r²SCAN+rVV10 run on otherwise H-covered Si(001)-2×1 with rebonded SB steps, reaction PH3(g) → PH2* + H* (dissociative adsorption) at two neighbouring rebonded atoms at a step's foot (bare Si and bare Si), 4.73 nm² cell finished: length of the new P-Si bond in the product = 2.27 Å, length of the new H-Si bond in the product = 1.49 Å